According to r²SCAN, rhombohedral BaLi$_4$As$_2$ [R-3m] has a lowest optical phonon at the zone centre (negative if imaginary) of 77.91 cm⁻¹. At the r2SCAN+rVV10 level, tetragonal MnCoSe$_2$ [P-4m2] (remark: doubtful: it relaxed to a cell whose proportions differ from the given one's by over 8%) shows a lowest optical phonon at the zone centre (negative if imaginary) of -591.1 cm⁻¹.